When monoclinic Sn5MnBr12 (space group #12) is calculated with r2SCAN+U+rVV10, the energy above hull is 48 meV/atom, the density is 4.54 g/cm³ and the formation energy with spin-orbit coupling is -0.844 eV/atom.

When monoclinic VNbSb4 (space group #8) is calculated with r2SCAN, the largest spin moment within a sphere is 0.57 μB.

We ran r2SCAN+U+rVV10 on monoclinic MnK2Br6 (space group #14) and found that its magnetic moment is 0.3 μB per atom.

We ran r2SCAN on monoclinic PtNi (space group #3) and found that its states at the Fermi level per eV per atom of its element (Ni 3d) is 0.88 and its states at the Fermi level per eV per atom of its element (Pt 5d) is 0.68.

When monoclinic SrBON (space group #14) is calculated with r2SCAN, the mean Bader basin volume (Sr) is 16.6 Å³, the mean Bader basin volume (B) is 2.0 Å³, the mean Bader basin volume (O) is 15.8 Å³ and the mean Bader basin volume (N) is 16.7 Å³.

We ran r2SCAN on Y3Ni2PtIn3 (space group P-62m) and found that its states at the Fermi level per eV per atom of its element (Y 4d) is 1.07, its states at the Fermi level per eV per atom of its element (Ni 3d) is 0.54, its states at the Fermi level per eV per atom of its element (Pt 5d) is 0.31, its states at the Fermi level per eV per atom of its element (In 5s) is 0.025 and its states at the Fermi level per eV per atom of its element (In 5p) is 0.89.

When hexagonal Zr5Si4 (space group #193) is calculated with r2SCAN, the permittivity at 633 nm (ε1) is 5.8 and the permittivity at 633 nm (ε2) is 21.

We ran r2SCAN+rVV10 shifted to the HSE06 gap on rhombohedral Rb8Br5Cl3 (space group #166) and found that its refractive index at long wavelengths is 1.58, its electronic permittivity is 2.50, its refractive index at 589 nm is 1.60, its birefringence at long wavelengths is 0.001, its birefringence at 589 nm is 0.001 and its Abbe number is 42.